Computed values

ZrCuSiAs(112) surface (P4/nmm) / r2SCAN+rVV10 / workfunction: 4.47 eV
Y3Pd2Ag3 (Cmcm), (114) surface / r2SCAN+rVV10 / workfunction: 3.65 eV